{"formula": "Mg5ZnO6(100) surface", "sg": "C2/m", "case": "19.2 Å thick layer", "xc": "rigid-ion Morse (force field)", "γ_surf [J/m2]": 1.10}